When CHCHO* dissociation to CCHO* + H* at the (321) surface of molybdenum is calculated with rev-vdW-DF2 (remark: not checked against measurements), the energy of reaction with all species adsorbed separately is -0.68 eV.